Computed values

crystal, symmetry, case, functional, result
AsClCuGa, Cc, +0.75% axial strain in the [010] direction, GGA-PBE, unit-cell parameter a 8.500 angstrom; b 7.959 angstrom; c-axis length 7.018 angstrom; density 4.154 g cm⁻³; average distance from each atom to its closest neighbor 2.347 angstrom; minimum first-shell coordination distance d_min of Cl 2.311 angstrom
MoSe2Te2W, P3m1, -, rev-vdW-DF2, unit-cell parameter a 3.418 angstrom; c-axis length 27.13 angstrom; density 8.384 g cm⁻³; average distance from each atom to its closest neighbor 2.613 angstrom; minimum first-shell coordination distance d_min of Mo 2.555 angstrom; maximum distance from Mo to its first-shell neighbors 2.722 angstrom
As2In4PSb, R3m, +3% biaxial strain parallel to (0001), GGA-PBEsol, unit-cell parameter a 4.474 angstrom; c-axis length 41.88 angstrom; density 5.227 g cm⁻³; average distance from each atom to its closest neighbor 2.645 angstrom; minimum first-shell coordination distance d_min of In 2.560 angstrom; maximum distance from In to its first-shell neighbors 2.824 angstrom
AsBi4ITe4, C2/m, +1% biaxial strain parallel to (100), PBE+D3(BJ), unit-cell parameter a 19.83 angstrom; b 4.377 angstrom; c-axis length 7.695 angstrom; density 7.747 g cm⁻³; average distance from each atom to its closest neighbor 3.076 angstrom; minimum first-shell coordination distance d_min of I 3.273 angstrom
MnFe3Pt2Pd2, Pmmm, -, GGA-PBEsol, unit-cell parameter a 3.651 angstrom; b 3.875 angstrom; c-axis length 7.632 angstrom; density 12.70 g cm⁻³; average distance from each atom to its closest neighbor 2.609 angstrom
CuMgZn, Imma, +3% axial strain in the [100] direction, GGA-PBEsol, unit-cell parameter a 5.144 angstrom; b 5.034 angstrom; c-axis length 6.951 angstrom; density 5.655 g cm⁻³; average distance from each atom to its closest neighbor 2.621 angstrom; minimum first-shell coordination distance d_min of Mg 2.862 angstrom
Ge3Ru4Sn, R3, -, GGA-PBEsol, unit-cell parameter a 6.875 angstrom; c-axis length 8.684 angstrom; density 10.38 g cm⁻³; average distance from each atom to its closest neighbor 2.493 angstrom; minimum first-shell coordination distance d_min of Ge 2.477 angstrom; maximum distance from Ge to its first-shell neighbors 3.113 angstrom
AsB2Sb, P3m1, -, GGA-PBE, unit-cell parameter a 3.552 angstrom; c-axis length 5.880 angstrom; density 5.641 g cm⁻³; average distance from each atom to its closest neighbor 2.137 angstrom; minimum first-shell coordination distance d_min of As 2.090 angstrom; maximum distance from As to its first-shell neighbors 2.159 angstrom